{"compound": "TaNbV3", "space_group": "Cm", "system": "at 3 GPa", "method": "r2SCAN meta-GGA", "D(E) averaged from about 0.2 eV below to about 0.2 eV above EF [states/eV per atom]": 1.447}
{"compound": "WC-type MoN", "method": "HSE06 hybrid DFT", "D(E) averaged from about 0.2 eV below to about 0.2 eV above EF [states/eV per atom]": 0.439, "mean magnitude of the group velocity on the Fermi surface [10⁵ m/s]": 7.770}